Simulation summary

1. Sc3AlIn2F14 in No. 44: PET-MAD-S 1.6 (machine-learned potential) (remark: without LO-TO splitting) top zone-centre optical mode 628 1/cm